Calculated properties

As substitutional at the Ga site of freestanding single-layer GaS
functional: HSE
remark: such values missed their lab check
transition level above valence band (+2/+1): 0.32 eV
transition level below conduction band (+2/+1): 2.92 eV
transition level relative to the vacuum level (+2/+1): -6.46 eV
transition level above valence band (+1/0): 0.81 eV
transition level below conduction band (+1/0): 2.42 eV
transition level relative to the vacuum level (+1/0): -5.96 eV

product complex of the gas-phase abstraction Ru(C6H6)(chd) + O → Ru(cyclo[CH2CHCHCHCHCH])(C6H6) + OH, triplet; chd: 1,3-cyclohexadiene
functional: ωB97X-D3(BJ)
C-H distance (bond that the reaction breaks): 4.02 Å
C-H Mayer bond order (bond that the reaction breaks): 0.00
O-H distance (bond that the reaction forms): 0.96 Å
O-H Mayer bond order (bond that the reaction forms): 0.97